Calculated properties

| Compound | Space group | Functional | r2SCAN SHC [ħ/e S/cm] | Collinear spin Hall conductivity from r2SCAN with spins parallel to the spin current [ħ/e S/cm] |
|---|---|---|---|---|
| hexagonal Ir$_{2}$B | P6$_{3}$/mmc, no. 194 | r2SCAN, intrinsic part, bands filled at 300 K | 64 | 423 |